Ga3Ni4Mg2 (space group Cmce, No. 64) by r2SCAN → ε″ (interband, 3 eV) 9.7, ε″ (interband, 5 eV) 7.0
Ag4Pt3 (space group C2/m, No. 12) by r2SCAN → ε″ (interband, 0.5 eV) 66, ε″ (interband, 0.75 eV) 54, ε″ (interband, 1 eV) 42, ε″ (interband, 1.25 eV) 30, ε″ (interband, 1.5 eV) 23, ε″ (interband, 2 eV) 17
alpha-ThSi2-type lanthanum disilicide (space group I41/amd, No. 141) by r2SCAN → ε″ (interband, 3 eV) 15, ε″ (interband, 5 eV) 7.9
Bi2WSc6 (space group P-62m, No. 189) by r2SCAN → ε″ (interband, 3 eV) 15, ε″ (interband, 5 eV) 8.4
Al4Pd6Sr (space group P-6m2, No. 187) by r2SCAN → ε″ (interband, 0.5 eV) 107, ε″ (interband, 0.75 eV) 46, ε″ (interband, 1 eV) 32, ε″ (interband, 1.25 eV) 26, ε″ (interband, 1.5 eV) 23, ε″ (interband, 2 eV) 12
CuIrHf2 (space group Fm-3m, No. 225) by r2SCAN → ε″ (interband, 0.5 eV) 69, ε″ (interband, 0.75 eV) 43, ε″ (interband, 1 eV) 36, ε″ (interband, 1.25 eV) 22, ε″ (interband, 1.5 eV) 20, ε″ (interband, 2 eV) 12
SnPd2Mg2 (space group P4/mbm, No. 127) by r2SCAN → ε″ (interband, 3 eV) 7.8, ε″ (interband, 5 eV) 5.1
NiLaN (space group P42/mmc, No. 131) by r2SCAN → ε″ (interband, 0.5 eV) 30, ε″ (interband, 0.75 eV) 24, ε″ (interband, 1 eV) 16, ε″ (interband, 1.25 eV) 12, ε″ (interband, 1.5 eV) 13, ε″ (interband, 2 eV) 14